- MgZnSe2 [P-4m2], Sr on Mg's site, an ordered alloy: r2SCAN+rVV10 with HSE06 band edges (remark: a further charge may be stable) maximum stable charge state 1 e, lowest stable charge state 0.00 e
- ordered Ga0.75Al0.25P [P-43m], substitutional Se impurity at the P site (Se_{P}), atomically ordered alloy: HSE06 (remark: a further charge may be stable; this method missed its lab check) maximum stable charge state 1 e, lowest stable charge state 0.00 e
- ordered In0.5Al0.5P [P-4m2], substitutional Si impurity at the Al site (Si_{Al}): HSE06 (remark: a further charge may be stable; this method missed its lab check) maximum stable charge state 1 e, lowest stable charge state 0.00 e
- ZrSiO4 [I41/amd], Cu on Si's site: r2SCAN with HSE06 band edges (remark: this method missed its lab check) maximum stable charge state 1 e, lowest stable charge state -3 e
- ordered In0.75Al0.25As [P-43m], substitutional I impurity at the As site (I_{As}), atomically ordered alloy: HSE06 maximum stable charge state 2 e, lowest stable charge state 0.00 e
- ordered AlSb0.125As0.875 [F-43m], substitutional Co impurity at the Al site (Co_{Al}), ordered alloy, 16e site, 3 As + 1 Sb neighbours at a mean 2.49 Å: r2SCAN with HSE06 band edges (remark: a further charge may be stable; this method missed its lab check) maximum stable charge state 0.00 e, lowest stable charge state -1 e
- Dy2O3 [Ia-3], F at an interstitial site (F_{i}): r2SCAN with HSE06 band edges (remark: a lower state may be missing) maximum stable charge state 1 e
- MgAl2O4 spinel [Fd-3m], K on Mg's site: DD-RSH-CAM (remark: a further charge may be stable; this method missed its lab check) maximum stable charge state 3 e, lowest stable charge state -1 e
- Al3N4Y [Cm], substitutional Sr impurity at the Y site (Sr_{Y}), atomically ordered alloy: r2SCAN with HSE06 band edges (remark: a further charge may be stable; this method missed its lab check) maximum stable charge state 1 e, lowest stable charge state -1 e
- HfZrO4 [P21], interstitial K, an ordered alloy: r2SCAN with HSE06 band edges (remark: a lower state may be missing; the carriers may be the host's own; a further charge may be stable) maximum stable charge state 1 e, lowest stable charge state 0.00 e
- InAl3As4 [P-43m], Ba on Al's site, an ordered alloy: r2SCAN with HSE06 band edges (remark: a further charge may be stable; this method missed its lab check) maximum stable charge state 0.00 e, lowest stable charge state -1 e
- trigonal LiNbO3, K at an interstitial site (K_{i}): DD-RSH-CAM (remark: a lower state may be missing; the guest may have taken a host atom's site; a further charge may be stable; this method missed its lab check) maximum stable charge state 1 e, lowest stable charge state 0.00 e
- ordered ZnSe0.25S0.75 [P-43m], substitutional Te impurity at the S site (Te_{S}), atomically ordered alloy: HSE06 (remark: a further charge may be stable; a charge may not be stable) maximum stable charge state 1 e, lowest stable charge state 0.00 e
- zinc-blende CdTe, Ru at an interstitial site (Ru_{i}): HSE06 (remark: a lower state may be missing; a charge may not be stable; this method missed its lab check) maximum stable charge state 2 e
- zinc-blende InP [F-43m], interstitial N: DD-RSH-CAM (remark: a lower state may be missing; a charge may not be stable; this method missed its lab check) maximum stable charge state 2 e
- cubic BN, Au at an interstitial site (Au_{i}): DD-RSH-CAM (remark: a lower state may be missing; a charge may not be stable; a further charge may be stable; the guest may have taken a host atom's site; this method missed its lab check) maximum stable charge state 3 e